Simulation summary

Calculations on TaMn2Li3S6 (C2/m, monoclinic) with r2SCAN meta-GGA yield an average Bader volume of Li of 3.7 Å³, an average Bader volume of Mn of 11.1 Å³, an average Bader volume of Ta of 11.8 Å³ and an average Bader volume of S of 26.8 Å³.

Calculations on Nb3ZnC2 (P63/mmc) with r2SCAN meta-GGA yield an average QTAIM charge of Nb of 1.44 e, an average QTAIM charge of Zn of -0.60 e and an average QTAIM charge of C of -1.86 e.

With r2SCAN meta-GGA, we obtain for SrCa2Te3O9 (P21, monoclinic) a B/G of 1.60, a longitudinal wave velocity of 3.51 km s⁻¹, a transverse wave speed cT of 2.05 km s⁻¹, a mean sound speed of 2.27 km s⁻¹, a Debye temperature of 260 K and a minimum lattice thermal conductivity of 0.62 W/(m K).

With r2SCAN meta-GGA, we obtain for MoTi2C2 (C2/m, monoclinic) a C11 of 373 GPa, a C12 of 83.8 GPa, a C13 of 159 GPa, a C22 of 366 GPa, a C23 of 137 GPa and a C33 of 411 GPa.